Calculated properties

carbon-doped oxide (SiCOH) with one CH3 for every three Si (amorphous Si30C10O55H30 model), one N2 molecule, at one cell's bottleneck, centred 2.17 Å from the nearest atom of the undisturbed glass, closest contact N to H 2.44 Å, at the transition state by r2SCAN+rVV10 (remark: the glass is a bond-switching model; what the saddle joins is unconfirmed; the barrier is only a lower bound for its path) -> total Bader charge of the molecule -0.03 e, bond length of the molecule 1.113 angstrom, maximum atomic displacement of the glass 2.10 angstrom, E_strain (glass) 0.29 eV
H-containing amorphous SiOCN (11 at.% H, simulated as Si40O40N18C10H14), one CH4 molecule, at one cell's bottleneck, in a ring of 7 Si, 2 N and 5 O atoms, centred 1.83 Å from the nearest atom of the undisturbed glass, closest contact H to O 1.96 Å, at the transition state by r2SCAN+rVV10 (remark: the glass is a bond-switching model) -> total Bader charge of the molecule 0.00 e, bond length (maximum over the molecule's bonds) 1.084 angstrom, maximum atomic displacement of the glass 1.43 angstrom, E_strain (glass) 1.51 eV